Q: What does PET-OMat-S+D3(BJ) (machine-learned potential) give for Va_S^{0} (site 2 of 4) in ordered W0.5Mo0.5S2 in R3m (pure-element reservoirs, 24-atom supercell)?
A: The formation energy is 3.4 eV.

Q: What does PBEsol give for the (11-20) ordered Hg0.25Cd0.5Zn0.25O surface in P3m1 (slab thickness = 6.9 Å)?
A: The mean distance to the nearest neighbour is 2.022 Å, the distance between the film's outermost nuclei is 5.393 Å and the shortest distance between two atoms is 1.848 Å.

Q: What does PBE give for the (11-20) NiAs-type NiTe surface (slab thickness = 6.0 Å)?
A: The density of states within about 0.4 eV of the Fermi level is 0.764 states/eV per atom.

Q: What does PBE give for the (010) HfWO4 surface in Cmmm (slab thickness = 3.5 Å) (remark: doubtful: it includes the strain energy of another functional's geometry)?
A: The surface energy is 1.2 J/m².

Task: estimate the PET-MAD-S 1.6+D3(BJ) (machine-learned potential) result for ordered Sn0.5Ge0.5S0.5Se1.5 in Pm.
Answer: bulk modulus 38 GPa

Q: What does r2SCAN give for an atomically thin sheet of ordered In0.5Ga0.5S0.25Se0.75 in Cm (layer count 1) (remark: doubtful)?
A: The ionization potential is 6.4 eV.

Task: estimate the HSE06 result for Va_Sb^{0} in ScGe2SbTe5 in P3m1 (36 atoms/cell) (remark: doubtful: the moment doesn't fit the electron count, so bands are partly filled on this k-mesh).
Answer: computed widest gap near the Fermi level 0.641 eV, computed gap between filled and empty levels 0.000 eV, net spin moment of the cell 2.497 μB and largest spin moment on one atom 0.195 μB

Task: estimate the LAK result for the (11-20) BeZn2S3 surface in P3m1 (slab thickness = 7.3 Å).
Answer: electron affinity 2.8 eV